crystal	symmetry	case	functional	atomic volume [Å^3/atom]
Cu8O2SSe	F-43m	under biaxial strain of -3% in the (001) plane	GGA-PBEsol	16.2